[PBEsol ΔSCF on r²SCAN+rVV10 geometries] fluorinated wurtzite ZnO(10-10), with 11.9 F per nm², surface Zn atom (bonded to O and 2 F, and to 2 F of the adsorbate; 2.7 Å below the adsorbate-free surface's top heavy atom) beside reacted WF6 (split into F5W (on O and Zn) and F (on Zn)), coverage 0.75 per nm² (remark: its lab check passed, but had no case like this; the surface is metastable, as it has a lower form; its calibration, in a metal, may not carry over; other products may be lower): Zn 2p3/2 binding energy (referenced to the vacuum level of the adsorbate-free surface, calibrated to one measured line) = 1028.69 eV